Computed values

Within r2SCAN, Li$_2$PdAl in F$\bar{4}$3m (fixed Li$_2$AgAl cell) is found to have a lowest ω$_{opt}$(Γ) (< 0 if imaginary) of 145.9 cm-1. Zn$_5$S$_4$Te in I$\bar{4}$m2 was studied in LDA, where its atomic volume equals 20 Å3/atom. Within HSE06, LiMn$_2$Te$_4$ in Fd$\bar{3}$m is found to have a maximum site-projected spin moment of 4.115 μ_B. Within PET-OMAD-S+D3(BJ) (machine-learned potential), TiSi$_3$C$_4$ in R3m is found to have a bulk modulus K of 202 GPa. Al$_3$GaP$_4$ in P$\bar{4}$3m ((111)-plane biaxial strain: +0.8%) was studied in GFN1-xTB (tight binding), where its atomic volume equals 22 Å3/atom. Within PET-MAD-S 1.6 (machine-learned potential), Zr$_3$Ge$_3$N$_8$ in R3 ((0001)-plane biaxial strain: -2%) is found to have an E$_{strain}$ of 9.129 meV atom⁻¹ and a mean in-plane normal stress in the tension-positive convention of -6.280 GPa. In$_2$GaSb$_3$ in C222$_1$ was studied in revPBE+D3(BJ) (remark: doubtful: it includes the strain energy of another functional's geometry), where its ΔE relative to the I$\bar{4}$m2 configuration equals -6.854 meV atom⁻¹. Within HSE06@PBE, a sheet of ZnSn5O6 (remark: doubtful) is found to have an electron affinity (EA) of 2.3 eV. Within MACE-MPA-0 (machine-learned potential), In$_2$AlN$_2$As in Pm ((010)-plane biaxial strain: +1.6%) is found to have an atomic volume of 18 Å3/atom. CuZn$_3$SbO$_6$ in R$\bar{3}$c was studied in PBE (remark: doubtful), where its near-Fermi-level density of states (DOS, window half-width ≈ 0.4 eV) equals 0.115 states/eV per atom. Ti$_2$TaCu$_3$ in P3m1 (at p = 5 GPa) was studied in PET-MAD-S 1.6 (machine-learned potential), where its atomic volume equals 14 Å3/atom. Within r²SCAN+D3(BJ)-ATM, Na3VO4 in I-42m (remark: doubtful: it includes the strain energy of another functional's geometry) is found to have a formation energy from the elements of -2.3 eV/atom. In experiments on Na3VO4 (phase not stated), the formation enthalpy is -1756 kJ/mol (298 K).